## S at the coincidence interface of Ir(111) with Si-terminated 3C-SiC(111), one solute atom per 0.77 nm², matched at 4:3 surface cells, rotated by 30°, SiC strained by 1.9% and 1.9%
DFT (r2SCAN) results
remark: this method missed its lab check; an idealized interface, with no sites tried inside the SiC; the conductor would break within itself first; includes a transfer of charge that parted faces wouldn't have
Rice-Wang strengthening energy per solute atom (positive = strengthening, negative = embrittling), solute remaining on the SiC surface: -3.57 eV
segregation-induced change in W_sep per unit area (solute staying on the SiC fracture surface): -0.74 J/m²

## S at the Σ19 (331) symmetric tilt boundary about the [1-10] axis in fcc Cu, solute concentration at the boundary of 1 atom/1.11 nm²
RPBE results
remark: only its sign in r2SCAN was checked against measurements
ΔW_sep per solute atom (Rice-Wang), solute at the most stable site of either fracture surface, negative for embrittlement: -1.61 eV

## C-doped Σ7 (21-30)[0001] symmetric tilt grain boundary of hcp Ru, solute concentration at the boundary of 1 atom/0.61 nm²
DFT (PBEsol) results
remark: only its sign in r2SCAN was checked against measurements; the host has moments that may be an artifact
ΔW_sep per solute atom (Rice-Wang), solute at the most stable site of either fracture surface, negative for embrittlement: -0.36 eV

## Si substituting for Al at the Σ5 (210)[001] symmetric tilt grain boundary in CsCl-type NiAl, one solute atom per 0.73 nm²
DFT (PBEsol) results
remark: not checked against measurements
ΔW_sep per solute atom (Rice-Wang), solute at the most stable site of either fracture surface, negative for embrittlement: -0.15 eV

## H in the Σ5 (001) twist grain boundary of BCC Mo, solute concentration at the boundary of 1 atom/0.99 nm²
DFT (PBEsol) results
remark: only its sign in r2SCAN was checked against measurements
ΔW_sep per solute atom (Rice-Wang), solute at the most stable site of either fracture surface, negative for embrittlement: -0.34 eV

## S at the Ir Σ11 (113) symmetric tilt GB with [1-10] tilt axis (fcc), solute concentration at the boundary of 1 atom/0.86 nm²
RPBE results
remark: only its sign in r2SCAN was checked against measurements
solute-induced change in the work of separation per solute atom in the Rice-Wang model, solute staying where cleavage leaves it (negative = embrittling): -3.79 eV

## niobium at the coincidence-lattice interface between the (001) faces of Mo and TiN, Γ = 1/0.79 atoms/nm², 8:9 interface supercell, twisted by 45°, TiN lattice strained -0.7% and -0.7%
RPBE results
remark: the same calculation in r2SCAN missed its lab check; an idealized interface, with no sites tried inside the TiN
Rice-Wang strengthening energy per solute atom (positive = strengthening, negative = embrittling), solute remaining on the TiN surface: 4.49 eV

## Ta at the coincidence interface of Cu(111) with Si-terminated 3C-SiC(111), one solute atom per 0.72 nm², matched at 13:9 surface cells, rotated by 13.9°, SiC strained by -1.4% and -1.4%
DFT (PBEsol) results
remark: the same calculation in r2SCAN missed its lab check; an idealized interface, with no sites tried inside the SiC; the conductor would break within itself first
Rice-Wang change in work of separation per solute atom, solute on the Cu fracture surface (negative if embrittling): 0.77 eV

## Si-for-Al substitution at the CSL interface of NiAl(110) and WC-type TaN(0001) (Ta-terminated), Γ = 1/1.51 atoms/nm², 13:20 interface supercell, twisted by 16.1°, TaN lattice strained 1.5% and -0.6%
DFT (r2SCAN) results
remark: this method missed its lab check; an idealized interface, with no sites tried inside the TaN; the host has moments that may be an artifact; the conductor would break within itself first
Rice-Wang strengthening energy per solute atom (positive = strengthening, negative = embrittling), solute remaining on the TaN surface: 2.32 eV
segregation-induced change in W_sep per unit area (solute staying on the TaN fracture surface): 0.25 J/m²

## interstitial carbon at the coincidence boundary between the (110) face of tetragonal MoSi2 and the N-terminated TiN(111) surface, Γ = 1/0.71 atoms/nm², 4:9 interface supercell, twisted by 0.1°, TiN lattice strained 0.9% and 0.6%
RPBE results
remark: the same calculation in r2SCAN missed its lab check; an idealized interface, with no sites tried inside the TiN; the fracture surfaces are metastable
Rice-Wang strengthening energy per solute atom (positive = strengthening, negative = embrittling), solute remaining on the MoSi2 surface: -1.06 eV

## Cl substituting for Ir at the Σ5 (310)[001] symmetric tilt grain boundary in IrAl with the CsCl structure, solute concentration at the boundary of 1 atom/0.85 nm²
DFT (PBEsol) results
remark: not checked against measurements
ΔW_sep per solute atom (Rice-Wang), solute at the most stable site of either fracture surface, negative for embrittlement: -3.43 eV

## Cl at the coincidence interface of Mo(110) with N-terminated wurtzite AlN(000-1), one solute atom per 0.84 nm², matched at 6:5 surface cells, rotated by 19.5°, AlN strained by 1.4% and -0.6%
DFT (PBEsol) results
remark: the same calculation in r2SCAN missed its lab check; an idealized interface, with no sites tried inside the AlN; includes a transfer of charge that parted faces wouldn't have
Rice-Wang strengthening energy per solute atom (positive = strengthening, negative = embrittling), solute remaining on the AlN surface: -1.75 eV

## Ta impurity at the Ru(0001)/Ti(0001) CSL interface, solute coverage 1 atom per 1.01 nm², 16:13 coincidence cell, 13.9° rotation, Ti strained 2.2% and 2.2%
DFT (PBEsol) results
remark: the same calculation in r2SCAN missed its lab check; an idealized interface, with no sites tried inside the Ti; the conductor would break within itself first
Rice-Wang change in work of separation per solute atom, solute on the Ru fracture surface (negative if embrittling): -0.23 eV

## substitutional Ti on Al sites at the NiAl(110)/O-terminated α-quartz SiO2(0001) coincidence interface, Γ = 1/1.74 atoms/nm², 15:8 interface supercell, twisted by 30°, SiO2 lattice strained 2.9% and 0.8%
DFT (r2SCAN) results
remark: this method missed its lab check; an idealized interface, with no sites tried inside the SiO2; the partner has distorted; the conductor would break within itself first; the fracture surfaces are metastable; the bare oxygen-rich face may have a lower form
Rice-Wang strengthening energy per solute atom (positive = strengthening, negative = embrittling), solute remaining on the NiAl surface: 0.96 eV
segregation-induced change in W_sep per unit area (solute staying on the NiAl fracture surface): 0.09 J/m²

## interstitial B atom at the 3C-SiC(111)/tetragonal MoSi2(110) coincidence interface with Si termination on the SiC side, Γ = 1/0.71 atoms/nm², 4:9 interface supercell, twisted by 0.1°, SiC lattice strained -2% and -2.3%
DFT (r2SCAN) results
remark: this method missed its lab check; an idealized interface, with no sites tried inside the SiC; a lower, rearranged form isn't counted
Rice-Wang strengthening energy per solute atom (positive = strengthening, negative = embrittling), solute remaining on the MoSi2 surface: 0.19 eV
segregation-induced change in W_sep per unit area (solute staying on the MoSi2 fracture surface): 0.04 J/m²

## Al substituting for Si at the coincidence interface of C54 TiSi2(001) with Si-terminated 3C-SiC(111), one solute per 0.59 nm² of interface, 3:7 surface-cell match, rotation angle 10.7°, SiC under 1.6% and 1% in-plane strain, a shortest, c longest
DFT (PBEsol) results
remark: the same calculation in r2SCAN missed its lab check; an idealized interface, with no sites tried inside the SiC; includes a transfer of charge that parted faces wouldn't have
Rice-Wang strengthening energy per solute atom (positive = strengthening, negative = embrittling), solute remaining on the SiC surface: -0.46 eV

## Ru_Ti substitutional defect at the (131) twin boundary in C54-type TiSi2, area per solute 0.73 nm², axis convention a < b < c
DFT (r2SCAN) results
remark: not checked against measurements
ΔW_sep per solute atom (Rice-Wang), solute at the most stable site of either fracture surface, negative for embrittlement: -0.68 eV
ΔW_sep (solute at its lowest-energy fracture-surface site): -0.15 J/m²
E_seg^FS (substitutional in bulk TiSi2 → lowest-energy site on either fracture surface, negative = bound): -0.94 eV

## Ru substitution for Si at the (110) TB in MnP-type NiSi, solute concentration at the boundary of 1 atom/0.68 nm²
DFT (PBEsol) results
remark: not checked against measurements; a lower, rearranged form isn't counted; the fracture surfaces are metastable
ΔW_sep per solute atom (Rice-Wang), solute at the most stable site of either fracture surface, negative for embrittlement: -0.89 eV

## chlorine substituted for silicon at the (112)[1-10] symmetrical tilt grain boundary in C11b-structured MoSi2, solute concentration at the boundary of 1 atom/0.82 nm²
DFT (r2SCAN) results
remark: not checked against measurements
ΔW_sep per solute atom (Rice-Wang), solute at the most stable site of either fracture surface, negative for embrittlement: -3.90 eV
ΔW_sep (solute at its lowest-energy fracture-surface site): -0.76 J/m²
E_seg^FS (substitutional in bulk MoSi2 → lowest-energy site on either fracture surface, negative = bound): -5.20 eV

## N at the coincidence interface of Ir(111) with N-terminated wurtzite AlN(000-1), one solute atom per 0.77 nm², matched at 4:3 surface cells, rotated by 30°, AlN strained by 1% and 1%
RPBE results
remark: the same calculation in r2SCAN missed its lab check; an idealized interface, with no sites tried inside the AlN; includes a transfer of charge that parted faces wouldn't have
Rice-Wang strengthening energy per solute atom (positive = strengthening, negative = embrittling), solute remaining on the AlN surface: -2.09 eV

## interstitial C at the coincidence interface of RuAl(110) with Ti-terminated TiN(111), one solute atom per 1.64 nm², matched at 13:21 surface cells, rotated by 11.3°, TiN strained by 1.7% and -1.2%
DFT (PBEsol) results
remark: the same calculation in r2SCAN missed its lab check; an idealized interface, with no sites tried inside the TiN; the conductor would break within itself first
Rice-Wang strengthening energy per solute atom (positive = strengthening, negative = embrittling), solute remaining on the RuAl surface: 0.71 eV

## Al-site Mn at the [001] symmetric tilt Σ5 (210) boundary in the L1₂ intermetallic Al3Sc, solute concentration at the boundary of 1 atom/1.12 nm²
DFT (PBEsol) results
remark: not checked against measurements
solute-induced change in the work of separation per solute atom in the Rice-Wang model, solute staying where cleavage leaves it (negative = embrittling): 1.51 eV

## N at the Cu(111)/N-terminated TiN(111) coincidence interface, Γ = 1/0.66 atoms/nm², 4:3 interface supercell, twisted by 30°, TiN lattice strained -2.4% and -2.4%
RPBE results
remark: the same calculation in r2SCAN missed its lab check; an idealized interface, with no sites tried inside the TiN
Rice-Wang change in work of separation per solute atom, solute on the Cu fracture surface (negative if embrittling): -0.58 eV

## Cl substituting for Sc at the coincidence interface of Al3Sc(111) with O-terminated α-quartz SiO2(0001), one solute atom per 0.87 nm², matched at 3:4 surface cells, rotated by 30°, SiO2 strained by 1.7% and 1.7%
RPBE results
remark: the same calculation in r2SCAN missed its lab check; an idealized interface, with no sites tried inside the SiO2; the partner has distorted; a lower structure may exist; the conductor would break within itself first; the fracture surfaces are metastable; the bare oxygen-rich face may have a lower form
Rice-Wang strengthening energy per solute atom (positive = strengthening, negative = embrittling), solute remaining on the Al3Sc surface: -1.15 eV